First-principles data

crystal & system & functional & remark & result \\
\hline
a-InGaZnO4 at a low density of 5.53 g/cm³ & O atom (bonded to 1 In, 1 Ga and 1 Zn; 3.03 Å from the defect) at an O vacancy (charge 0; the missing O was bonded to 1 In, 1 Ga and 1 Zn; nearest metals Zn at 1.4 Å, Ga at 1.7 Å, In at 1.9 Å, Zn at 2.8 Å and Zn at 3.4 Å) & HSE06 on r²SCAN geometries & such values missed their lab check; a learned potential made the glass & ¹⁷O quadrupole coupling C_Q (eQV_zz/h) 4.36 MHz \\
[Co(NO3)(OH)(H2O)4] in aqueous solution & octahedral, quartet, ligand bound by 1 O; ligand, in any protonation state: nitrate & B3LYP-D4/C-PCM with no outer waters & - & Co–ligand bond length (O donor) 2.220 Å; Co–OH bond length 1.935 Å; shortest Co–O(water) distance 2.137 Å; largest Co–Ow bond distance 2.193 Å \\
rock-salt Al0.67Sc0.33N doped with 8.33 at.% La (cation basis) & zero stress, one Al28Sc16La4N48 special quasirandom structure (SQS) & LDA & the same calculation in r2SCAN+rVV10 missed its lab check & relative energy (wurtzite phase = 0) 136.3 meV per formula unit \\
CaF2(111) & reaction Ca(CH3)* + F* → Ca vacancy + CaF(CH3)(g) at a top Ca atom (originally bonded to 7 F), 1.52 nm² cell & rev-vdW-DF2//r²SCAN+rVV10 & not checked against measurements & desorption energy of the volatile etch product 5.47 eV \\
H/Ru(0001) (θ = 1 ML, fcc hollows) & reaction SiMe3(NMe2) → C5H14NSi* + H* (by C-H scission; SiMe3(NMe2) = (dimethylamino)trimethylsilane), simulation cell cross-section 1.01 nm² & rev-vdW-DF2//r²SCAN+rVV10 & not checked against measurements & adsorbed-product state energy with respect to the isolated reactants 0.46 eV \\
amorphous indium gallium zinc oxide with an atomic ratio of In:Ga:Zn = 1:3:6 & Zn atom (bonded to 4 O; 3.63 Å from the defect) at interstitial H (charge -1; as H on metal; nearest metals Ga at 1.6 Å, In at 2.4 Å, Zn at 2.9 Å, Ga at 2.9 Å and Ga at 3.0 Å) & r2SCAN & not checked against measurements; a learned potential made the glass; usually not the lowest form at this charge; without the cell's charged background, about 0.2 eV higher per unit of positive charge; with the core hole its sign may differ & initial-state Zn 1s binding energy relative to the average for zinc in the defect-free film 0.34 eV; ΔEB(Zn 1s, initial state) with respect to the same site in the defect-free cell 0.01 eV \\
reactant complex of the gas-phase reaction MoH2Cp2 + Si(OH)(OSiH3)3 → MoHCp2(OH) + SiH(OSiH3)3 & singlet; second reactant: a molecular model of a lone silanol; surface modeled: silica & r²SCAN-D4//ωB97X-D3(BJ) & not checked against measurements & relative enthalpy ΔH at 298 K (isolated reactants taken as zero) -46.8 kJ mol⁻¹ \\
polar orthorhombic (Pca21) ZrO2 with Ga on 6.25% of the cation sites and compensating vacancies on 1.56% of the O sites & (001) film at +1% biaxial strain, one quasi-random Zr30Ga2O63 cell, single domain, axis 1 the long one and 3 along the polarization as counted from fluorite & LDA & not checked against measurements & e33 piezoelectric coefficient -1.69 C m⁻²; e31 piezoelectric coefficient -0.99 C m⁻²; e32 piezoelectric coefficient -1.76 C m⁻²; e15 piezoelectric coefficient -0.21 C m⁻²; e24 piezoelectric coefficient 1.01 C m⁻² \\
non-crystalline In-Ga oxide of metal composition In:Ga = 1:1 & O atom (bonded to 2 In and 1 Ga; 3.95 Å from the defect) at an O vacancy holding one H (charge -1; as H on metal; the missing O was bonded to 1 In and 2 Ga; nearest metals Ga at 1.9 Å, Ga at 2.0 Å, In at 2.2 Å, In at 3.1 Å and Ga at 3.2 Å) & r2SCAN & such values missed their lab check; a learned potential made the glass; it may ionize in a larger cell; metals trap two of the electrons, and in HSE06 such forms are almost never as stable as charge +1 & ¹⁷O quadrupole coupling C_Q (eQV_zz/h) 5.04 MHz; EFG asymmetry parameter η 0.51 \\
WF6 adsorbate on a clean AlN(10-10) substrate & coverage 1.08 per nm², reacted: split into WF4 (on Al and N) and 2 × F (on Al), 2 W-F bonds opened & rev-vdW-DF2//r²SCAN+rVV10 & not checked against measurements; other products may be lower & reactive adsorption energy relative to the gas-phase molecule (negative = exothermic) -6.17 eV \\
(10-10) surface of fluorinated wurtzite-type ZnO, 11.9 F atoms/nm² & reaction ZnI* + F* + SiI4(g) → ZnI2* + SiFI3(g) at a top Zn atom (originally bonded to 4 F and 1 O), 1.34 nm^2 surface supercell & ωB97M-V//r²SCAN+rVV10 & not checked against measurements; a state may be metastable; the surface is metastable, as it has a lower form & ΔE_uptake of the ligand -1.40 eV \\
CNH adsorbed on Si/Ti-terminated C54-TiSi2(131) (axes a < b < c) & - & rev-vdW-DF2 & this method missed its lab check & formation energy referenced to gas-phase CH4, NH3 and H2 1.23 eV \\
Si(CH3)2(OCH(CH2N(CH3)2)(CH3)) adsorbed on Cu(111) & - & rev-vdW-DF2 & - & d(O–Si) in the adsorbate 1.73 Å; length of the longest Si-C bond within the adsorbed species 1.90 Å \\
a shorted capacitor of polar (Pca21) Hf0.5Zr0.5O2 (111) between Ru(0001) electrodes & 6 cation planes thick, ordered alloy, hcp Ru strained to fit the film, abrupt single-domain model, polarization counted from cubic fluorite, with 1/2 O added for each outermost cation at its top interface, at the top electrode & r²SCAN+rVV10 & this method missed its lab check; includes any change in the interface's bonding & ferroelectric modulation of the electron barrier height (polarisation away from minus towards the electrode) -0.11 eV; change in electron Schottky barrier height on polarization reversal, scaled to a thick film (P away from minus toward the electrode) -0.11 eV; effective screening length λ -0.015 Å \\
the aqueous cleavage of the Si-N bond of Si(CH3)2(NH2)-NHSiH3 (a cluster model of SiCN) by HF with H3O⁺ & 3 further explicit waters, etchant at 1 mol/L, its parts already together, associative path & r²SCAN-D4/SMD//B3LYP-D4 & this method missed its lab check; in ωB97M-V/SMD it lies below a neighboring minimum, so is no barrier from that side & ΔG of TS2 vs. separated reactants (H transfer, 25 °C) -49.0 kJ mol⁻¹ \\
antipolar orthorhombic (Pbca) Hf0.5Zr0.5O2 with Y on 6.25% of the cation sites and compensating vacancies on 1.56% of the O sites & clamped to the polar phase's (001) plane at -3% biaxial strain, in its own lowest orientation, one quasi-random Hf15Zr15Y2O63 cell & HSE06 on r²SCAN+rVV10 geometries & not checked against measurements & theoretical energy band gap (counting any defect levels) 5.0 eV \\